| Crystal | Space group | Method | Result |
|---|---|---|---|
| tetragonal ScZrSb | I4/mmm | r2SCAN | ρλ product along the least favorable axis 27.5 ×10⁻¹⁶ Ω m² |
| LiCa2Pd3 | R-3m | r2SCAN | ρλ product along the least favorable axis 22.0 ×10⁻¹⁶ Ω m² |
| AgNiTc2O8 | C2/m | r2SCAN+U | ρλ product along the least favorable axis 125 ×10⁻¹⁶ Ω m²; charge-current spin polarization Pj -100 % |
| Y6Te3SeS2 | C2/m | r2SCAN+rVV10 | ρλ product along the least favorable axis 134 ×10⁻¹⁶ Ω m² |
| monoclinic Ca3Ga4Ge6 | C2/m | r2SCAN | ρλ product along the least favorable axis 469 ×10⁻¹⁶ Ω m² |
| TiNb3Ga2N2 | P3m1 | r2SCAN | ρλ product along the least favorable axis 90.4 ×10⁻¹⁶ Ω m² |
| tetragonal Y4Rh3Pd | P4/mmm | r2SCAN | ρλ product along the least favorable axis 15.7 ×10⁻¹⁶ Ω m² |
| CaMgBi | I4/mmm | r2SCAN+rVV10 | ρλ product along the least favorable axis 68.6 ×10⁻¹⁶ Ω m² |
| orthorhombic La3Ag | Imm2 | r2SCAN | ρλ product along the least favorable axis 29.7 ×10⁻¹⁶ Ω m² |
| monoclinic Ti2CoAs | P21/m | r2SCAN | ρλ product along the least favorable axis 23.4 ×10⁻¹⁶ Ω m² |
| tetragonal CaAg8In4 | I4/mmm | r2SCAN | ρλ product along the least favorable axis 19.3 ×10⁻¹⁶ Ω m² |
| YPd7Ga2 | I4/mmm | r2SCAN | ρλ product along the least favorable axis 30.1 ×10⁻¹⁶ Ω m² |
| orthorhombic ZrMo3B2C2 | Amm2 | r2SCAN | ρλ product along the least favorable axis 38.8 ×10⁻¹⁶ Ω m² |
| tetragonal Rh3SnB | I4/mcm | r2SCAN | ρλ product along the least favorable axis 51.9 ×10⁻¹⁶ Ω m² |
| Sr3Ni | Cmcm | r2SCAN+rVV10 | ρλ product along the least favorable axis 66.6 ×10⁻¹⁶ Ω m² |
| Sc3MnAl3Sn2 | P-62m | r2SCAN | ρλ product along the least favorable axis 34.0 ×10⁻¹⁶ Ω m² |
| LaZr5 | P-6m2 | r2SCAN | ρλ product along the least favorable axis 27.2 ×10⁻¹⁶ Ω m² |
| Nb2RhSe6 | C2/m | r2SCAN+rVV10 | ρλ product along the least favorable axis 381 ×10⁻¹⁶ Ω m² |
| rhombohedral BaMgPdAu | R3m | r2SCAN | ρλ product along the least favorable axis 41.8 ×10⁻¹⁶ Ω m² |
| tetragonal CoAuZn5 | P4/mmm | r2SCAN | ρλ product along the least favorable axis 21.2 ×10⁻¹⁶ Ω m² |
| monoclinic Zn2In2F7 | C2/m | r2SCAN | ρλ product along the least favorable axis 467 ×10⁻¹⁶ Ω m² |
| tetragonal Ba7PdBi2O2 | I4/mmm | r2SCAN+rVV10 | ρλ product along the least favorable axis 396 ×10⁻¹⁶ Ω m²; charge-current spin polarization Pj 14 % |
| tetragonal ScPd8 | I4/mmm | r2SCAN | ρλ product along the least favorable axis 9.53 ×10⁻¹⁶ Ω m² |
| monoclinic Y6Bi2AsTe3 | C2/m | r2SCAN+rVV10 | ρλ product along the least favorable axis 47.3 ×10⁻¹⁶ Ω m² |